{"formula": "BiSbTe₃", "sg": "R3m", "case": "2D sheet, number of layers: 1", "xc": "r2SCAN+D3(BJ)", "mean nearest-neighbor separation [Å]": 3.053, "distance between the outermost atomic planes [Å]": 7.471, "lattice constant a [Å]": 4.316}
{"formula": "Y2AlSnGe2", "case": "(100) film, about 10 Å thick (on the ordered crystal's own axes), with Lu for the outermost Y", "xc": "PBE", "mean nearest-neighbor separation [Å]": 2.786, "distance between the outermost atomic planes [Å]": 9.067, "shortest interatomic distance between a substituted site and the remainder of the film [Å]": 2.893}
{"formula": "LuZrSb(100) surface", "sg": "I4/mmm", "case": "4.3 Å thick", "xc": "PBE", "mean nearest-neighbor separation [Å]": 3.031, "film thickness t from the outermost nuclear positions [Å]": 2.418, "minimum nearest-neighbour distance [Å]": 3.024}
{"formula": "platinum diarsenide(101̄1) surface", "sg": "P3̄m1", "case": "13.1 Å thick", "xc": "PBE", "mean nearest-neighbor separation [Å]": 2.514, "film thickness t from the outermost nuclear positions [Å]": 10.82, "minimum nearest-neighbour distance [Å]": 2.447}
{"formula": "La3LuO6", "sg": "P3m1", "case": "(11-20) surface, 7.7 Å film", "xc": "PBE", "mean nearest-neighbor separation [Å]": 2.243, "film thickness t from the outermost nuclear positions [Å]": 6.334, "minimum nearest-neighbour distance [Å]": 2.086}
{"formula": "Ga2Te3", "sg": "Cc", "case": "(010) surface, 19.3 Å film", "xc": "PBE", "mean nearest-neighbor separation [Å]": 2.622, "film thickness t from the outermost nuclear positions [Å]": 17.66, "minimum nearest-neighbour distance [Å]": 2.556}
{"formula": "Cs₂Ag₂I₃Cl₃", "sg": "Fmm2", "xc": "PBE", "remark": "doubtful", "mean nearest-neighbor separation [Å]": 2.802, "unit cell dimension c [Å]": 11.30}
{"formula": "rock-salt titanium mononitride(001) surface", "sg": "Fm3̄m", "case": "8.5 Å thick", "xc": "PBE", "mean nearest-neighbor separation [Å]": 2.045, "film thickness t from the outermost nuclear positions [Å]": 6.455, "minimum nearest-neighbour distance [Å]": 1.968}
{"formula": "wurtzite gallium(III) phosphide(101̄0) surface", "sg": "P6₃mc", "case": "13.5 Å thick", "xc": "PBE", "mean nearest-neighbor separation [Å]": 2.349, "film thickness t from the outermost nuclear positions [Å]": 11.64, "minimum nearest-neighbour distance [Å]": 2.271}
{"formula": "BiSbSTe₂", "sg": "C2/m", "case": "2D sheet, 2 ML", "xc": "PBE+D3(BJ)", "mean nearest-neighbor separation [Å]": 2.951, "distance between the outermost atomic planes [Å]": 16.76, "avg. interlayer spacing [Å]": 9.777}
{"formula": "tin(II) sulfide(010) surface", "sg": "Pnma", "case": "8.0 Å thick", "xc": "PBEsol", "mean nearest-neighbor separation [Å]": 2.555, "film thickness t from the outermost nuclear positions [Å]": 5.908, "minimum nearest-neighbour distance [Å]": 2.509}
{"formula": "palladosilicide (palladium silicide)", "case": "(101̄0) surface plane, 11.2 Å thick", "xc": "PBEsol", "mean nearest-neighbor separation [Å]": 2.411, "film thickness t from the outermost nuclear positions [Å]": 9.631, "minimum nearest-neighbour distance [Å]": 2.353}
{"formula": "CsCdBr3", "sg": "P63/mmc", "case": "(10-10) surface, 6.6 Å film", "xc": "r2SCAN", "mean nearest-neighbor separation [Å]": 2.958, "film thickness t from the outermost nuclear positions [Å]": 4.364, "minimum nearest-neighbour distance [Å]": 2.761}
{"formula": "m-zirconium oxide(010) surface", "case": "10.4 Å thick", "xc": "LDA", "mean nearest-neighbor separation [Å]": 2.023, "film thickness t from the outermost nuclear positions [Å]": 9.388, "minimum nearest-neighbour distance [Å]": 1.910}
{"formula": "GeSiO4", "sg": "P-421m", "case": "(100) surface, 8.6 Å film", "xc": "PBEsol", "mean nearest-neighbor separation [Å]": 1.777, "film thickness t from the outermost nuclear positions [Å]": 8.417, "minimum nearest-neighbour distance [Å]": 1.710}
{"formula": "platinum(IV) sulfide", "sg": "P3̄m1", "case": "2D sheet, 2 ML", "xc": "PBE+D3(BJ)", "mean nearest-neighbor separation [Å]": 2.391, "distance between the outermost atomic planes [Å]": 7.250, "avg. interlayer spacing [Å]": 4.781}
{"formula": "TaNbP₂(010) surface", "sg": "Cm", "case": "5.0 Å thick", "xc": "PBE", "mean nearest-neighbor separation [Å]": 2.457, "film thickness t from the outermost nuclear positions [Å]": 3.392, "minimum nearest-neighbour distance [Å]": 2.381}
{"formula": "Sc₂InAlN₄(010) surface", "sg": "C2/m", "case": "7.9 Å thick", "xc": "PBE", "mean nearest-neighbor separation [Å]": 2.059, "film thickness t from the outermost nuclear positions [Å]": 6.376, "minimum nearest-neighbour distance [Å]": 1.905}
{"formula": "manganese metal(111) surface", "sg": "Fm3̄m", "case": "18.2 Å thick", "xc": "PBE", "remark": "doubtful", "mean nearest-neighbor separation [Å]": 2.425, "film thickness t from the outermost nuclear positions [Å]": 16.03, "minimum nearest-neighbour distance [Å]": 2.379}
{"formula": "ScIr₃", "case": "slab cut parallel to the (111) plane, thickness of about 9 Å, with substitution of the outermost Sc by La", "xc": "PBEsol", "mean nearest-neighbor separation [Å]": 2.706, "distance between the outermost atomic planes [Å]": 8.265, "shortest interatomic distance between a substituted site and the remainder of the film [Å]": 2.888}
{"formula": "VCoSi(110) surface", "sg": "F4̄3m", "case": "15.3 Å thick", "xc": "PBE", "mean nearest-neighbor separation [Å]": 2.306, "film thickness t from the outermost nuclear positions [Å]": 13.33, "minimum nearest-neighbour distance [Å]": 2.250}
{"formula": "boron phosphide", "case": "slab cut parallel to the (110) plane, thickness of about 10 Å, with substitution of the outermost P by Sb", "xc": "PBEsol", "mean nearest-neighbor separation [Å]": 1.955, "distance between the outermost atomic planes [Å]": 9.150, "shortest interatomic distance between a substituted site and the remainder of the film [Å]": 2.164}
{"formula": "bcc potassium metal(110) surface", "case": "14.8 Å thick", "xc": "PBEsol", "remark": "doubtful", "mean nearest-neighbor separation [Å]": 4.465, "minimum nearest-neighbour distance [Å]": 4.465}
{"formula": "Cd₂SSe(112̄0) surface", "sg": "P3m1", "case": "6.3 Å thick", "xc": "PBEsol", "mean nearest-neighbor separation [Å]": 2.508, "film thickness t from the outermost nuclear positions [Å]": 4.671, "minimum nearest-neighbour distance [Å]": 2.447}